Computed values

H_i defect in amorphous Sn-Zn oxide, cation ratio Sn:Zn = 1:1 (sample #5 (155 atoms), Fermi level at the CBM, relative to ½H2) was studied in HISS (remark: a learned potential made the glass; the activation energy is too high, to judge by measurements on In-Ga-Zn oxides), where its sum of the lowest formation energy and the long-range migration barrier, charge +1 equals 0.54 eV.